clean (100) surface of TiN, reaction Ru(EtCp)2 → C14H17Ru* + H* (by C-H scission, on the surface's metal atoms; Ru(EtCp)2 = bis(ethylcyclopentadienyl)ruthenium) at a full inhibitor layer of 1-octanethiol (bound by OctSH → C8H17S* + ½ H2; 5.6 per nm²), less one molecule per cell,, A = 1.78 nm² per cell
functional: r²SCAN+rVV10
remark: not checked against measurements; from a constrained structure, not a true saddle; the reference layer relaxed to a lower form
transition-state energy (relative to the separated reactants): 2.47 eV
activation barrier (from the adsorbed state): 3.04 eV
shift of the transition-state energy by the inhibitor (inhibited less uninhibited surface, each at its best site): 2.14 eV

bare cubic-phase TaN(100) with a distortion, reaction MoO2Cl2 → MoOCl2* + O* at a full inhibitor layer of pyridine (bound by pyridine → C5H4N* + ½ H2; 5.2 per nm²), in-plane cell area 1.54 nm², pressure of the gas 10 Pa
functional: transition-state theory on optB88-vdW//r²SCAN+rVV10
remark: not checked against measurements; the ideal slab's distortion is peculiar to this cell; the reference layer relaxed to a lower form; with estimated vibrations
log10 of the reverse rate constant in s⁻¹ (400 °C): 1.5

clean, unfunctionalized surface of amorphous HfO2, bis(ethylbenzene)molybdenum adsorbed, A = 1.19 nm² per cell
functional: ωB97M-V//r²SCAN+rVV10
remark: not checked against measurements; crowded by its periodic images; one patch of a glass that a learned potential made
molecular adsorption energy (negative if bound): -1.72 eV

disordered RuO2 layer on Ru(0001), with 3.8 OH per nm² (a model of ruthenium's native oxide), inhibitor layer of pyridine (bound by pyridine → pyridine*), A = 1.57 nm² per cell
functional: RPBE//r²SCAN+rVV10
remark: r2SCAN+rVV10 missed its lab check on layers' densities and losses; its electronic state is in doubt; one patch of a glass that a learned potential made
reaction energy per added molecule (from 0 to 0.6 per nm²): -0.61 eV